Calculated properties

- hydroxylated m-ZrO2(-111) with 4.5 bridging OH/nm², reaction O-H* + Hf(NMe2)4 → O-Hf(NMe2)3* + HNMe2 (Hf(NMe2)4 = tetrakis(dimethylamido)hafnium), 1.33 nm² supercell: optB88-vdW//r2SCAN+rVV10 (remark: r2SCAN+rVV10 missed its lab check on barriers; includes a rearrangement of the surface) reaction barrier from the adsorbed state 0.52 eV
- SiH2Cl2 on W(110) precovered with 0.5 ML O in threefold hollow sites, (2×1) cell, coverage 0.88 × 10¹⁴ cm⁻², molecular state: r2SCAN+rVV10 (remark: at best metastable, as a reacted form is lower in r2SCAN+rVV10) net QTAIM charge of the adsorbate 0.01 e, Δφ upon adsorption -0.54 eV
- clean (111) facet of Cu, reaction Ru(dmbd)(CO)3 → Ru(CO)3* + dmbd* (Ru(dmbd)(CO)3 = tricarbonyl(2,3-dimethylbutadiene)ruthenium) at a full inhibitor layer of butylphosphonic acid (bound by BuPO3H2 → PC4H10O3* + ½ H2; 5.4 per nm²), less one molecule per cell,, cell footprint 1.48 nm², gas pressure set to 10 Pa: transition-state theory on rev-vdW-DF2//r2SCAN+rVV10 (remark: not checked against measurements; a surface atom is drawn up, over an unknown barrier; from a constrained structure, not a true saddle; the inhibitors move aside, over an unknown barrier; the reference layer relaxed to a lower form; with estimated vibrations) common logarithm of the forward reaction rate coefficient (per second, from the adsorbed state) at 250 °C -24.4
- monoclinic HfO2 (P21/c), In_Hf, spin state with total moment 2 μB for defect charge +1 and 1 μB for defect charge 0: HSE06 + one-dimensional multiphonon theory (remark: the same atoms are lower as another defect; the host also self-traps holes; from an extrapolated curve; near or past the s-wave limit, so it only shows fast capture; such values missed their lab check badly, and real capture can be far faster) hole capture cross-section σ_p at 300 K via direct multiphonon emission, defect charge q = 0 before capture 1.1e-15 cm², hole capture cross-section σ_p at 150 K via direct multiphonon emission, defect charge q = 0 before capture 2.6e-16 cm², hole capture cross-section σ_p at 450 K via direct multiphonon emission, defect charge q = 0 before capture 2.2e-15 cm², C_p (300 K, direct multiphonon capture, defect charge q = 0 before capture) 7.3e-09 cm³/s, apparent activation energy E_σ for hole capture at charge 0, from the cross-section near 300 K 0.05 eV
- fcc Cu(111) / fluorite PtAl2(110) junction, stacking from bottom to top, 14:3 coincidence cell, strain ≤ 2.4%, close-packed rows rotated by 4° from one crystal to the next: r2SCAN + Landauer transport (remark: this method missed its lab check on sharp joins of pure metals; an idealized interface) resistance-area product 0.442 fΩ m², average electron reflection coefficient, incident from the bottom Cu 39.0 %, mean interface reflection probability for electrons from the upper PtAl2 21.4 %, areal Landauer conductance 0.6826 ×10¹⁵ S/m²
- Sc-doped wurtzite AlN with Sc on 16.7% of cation sites, zero stress, one Al40Sc8N48 SQS supercell, coherent switching path through the planar layered-hexagonal structure: r2SCAN+rVV10 (remark: this method missed its lab check; real films switch at far lower fields) E_c (intrinsic, max. path slope, forward) 21.2 MV/cm, backward-switching intrinsic E_c, from the steepest gradient of the energy–polarization path 21.3 MV/cm
- elementary step Sc(cyclo[C(CH2)CHCHCHCH])* → Sc* + cyclo[C(CH2)CHCHCHCH]* over Al3Sc(111) with mixed Al/Sc termination: optB88-vdW//rev-vdW-DF2 (remark: the same calculation in rev-vdW-DF2 missed its lab check; a much lower path may exist; DFT didn't follow the whole path) energy barrier for the surface reaction from the adsorbed initial state 1.94 eV
- clean Ni(100) surface after uptake of 16.7 N atoms/nm², reaction NH3(g) → N(surface) + 3/2 H2(g), 0.96 nm² surface cell: r2SCAN+rVV10 (remark: this method missed its lab check; a rebuilt layer, which a real surface needn't reach; its electronic state is in doubt) mean reaction energy between zero coverage and this coverage 0.67 eV